First-principles data

compound; case; functional; remark; energy of the segregated solute minus that of the solute on a substitutional site in bulk Ru [eV]
Mo solute at the (20-21)[1-210] symmetrical tilt grain boundary in hcp Ru; Ru substitutional site, 3.5 Å off the boundary plane, 1 solute/0.72 nm²; r²SCAN; this method missed its lab check; -0.05